DFT results

Na9Sn4 in Cmcm, orthorhombic by DFT (PBEsol) -> ΔEf -0.20 eV atom⁻¹
Cd2MoSiO6 in Fm-3m, cubic by DFT (PBEsol) -> ΔEf -1.63 eV atom⁻¹
YCuAs2 in P4/nmm, tetragonal by DFT (PBEsol) (remark: doubtful: it includes the strain energy of another functional's geometry) -> ΔEf -0.86 eV atom⁻¹
InGaSb2 in P3m1, trigonal by PW91 -> ΔEf -0.12 eV atom⁻¹
Ti3AlC2 in P63/mmc by DFT-LDA (remark: doubtful: it includes the strain energy of another functional's geometry) -> ΔEf -0.88 eV atom⁻¹
Zn2GaAl3O8 in Cm, monoclinic by SevenNet-l3i5 (machine-learned potential) -> ΔEf -2.30 eV atom⁻¹
VBi2CrO6 in C2/c, monoclinic by PBE+U -> ΔEf -2.03 eV atom⁻¹
zirconium orthogermanate in Pmmn, orthorhombic by DFT-LDA -> ΔEf -2.73 eV atom⁻¹
BiSbTe3 in C2/m, monoclinic by rVV10 -> ΔEf -0.11 eV atom⁻¹
FeNiGeO4 in Pnma, orthorhombic by PBE+U -> ΔEf -1.74 eV atom⁻¹
La2RhZn in P4/mmm, tetragonal by DFT (PBE) -> ΔEf -0.48 eV atom⁻¹
In5P2As3 in Imm2, orthorhombic by rSCAN (remark: doubtful: it includes the strain energy of another functional's geometry) -> ΔEf -0.39 eV atom⁻¹
FeMoPAs in P3m1, trigonal by DFT (PBE) (remark: doubtful: it includes the strain energy of another functional's geometry) -> ΔEf -0.32 eV atom⁻¹
Si7Ge4Sn3 in Cm, monoclinic by DFT (PBE) -> ΔEf 0.09 eV atom⁻¹
Zr2SiGe in Pmmm, orthorhombic by DFT (PBE) -> ΔEf -0.58 eV atom⁻¹
cohenite (triiron carbide) by rSCAN (remark: doubtful: it includes the strain energy of another functional's geometry) -> ΔEf 0.11 eV atom⁻¹; vs expt.: formation enthalpy = 21 kJ/mol (cementite)
Cs2CuInI6 in Fm-3m, cubic by PET-MAD-S 1.6 (machine-learned potential) -> ΔEf -1.14 eV atom⁻¹
Cu5S3Se2 in R3m, rhombohedral by DFT (PBE) -> ΔEf -0.16 eV atom⁻¹
Na2Cd3Se4 in P-43m by DFT (PBEsol) -> ΔEf -0.67 eV atom⁻¹
molybdenum monophosphide in P63/mmc, hexagonal by DFT (PBEsol) -> ΔEf -0.71 eV atom⁻¹
K4AlTaCl12 in R-3m, rhombohedral by PET-MAD-S 1.6 (machine-learned potential) -> ΔEf -1.97 eV atom⁻¹
Nb2SSe3, free-standing 2D crystal by PET-OMAD-S (machine-learned potential) -> ΔEf -0.93 eV atom⁻¹
KYHf2O6 in I-42m, tetragonal by DFT (PBEsol) -> ΔEf -3.26 eV atom⁻¹
CsKClI in R3m, rhombohedral by PET-MAD-S 1.6 (machine-learned potential) -> ΔEf -2.04 eV atom⁻¹
GeGa2Te4 in I-4m2, tetragonal by DFT-LDA -> ΔEf -0.06 eV atom⁻¹
α-PbF2 in Pnma by DFT (PBE) (remark: doubtful: it includes the strain energy of another functional's geometry) -> ΔEf -2.35 eV atom⁻¹; vs expt.: formation enthalpy = -677 kJ/mol (orthorhombic)
PtGe2 in Pnnm by DFT (PBE) -> ΔEf -0.34 eV atom⁻¹
CoPt2NiSi4 in Pm, monoclinic by MACE-MPA-0 (machine-learned potential) -> ΔEf -0.60 eV atom⁻¹
AsGa3N2Sb2 in Cm, monoclinic by DFT (PBEsol) -> ΔEf -0.05 eV atom⁻¹
AuInI4 in C2/m by DFT-LDA (remark: doubtful: it includes the strain energy of another functional's geometry) -> ΔEf -0.58 eV atom⁻¹
NbZrP in Pnma, orthorhombic by LAK (remark: doubtful: it includes the strain energy of another functional's geometry) -> ΔEf -0.87 eV atom⁻¹
CdHgZnTe3 in Cm by DFT (PBEsol) -> ΔEf -0.30 eV atom⁻¹